CdZnO2 [R3m], ε_biax = +2% in the (0001) plane, all other strains zero by PBEsol0 => theoretical electronic band gap 1.92 eV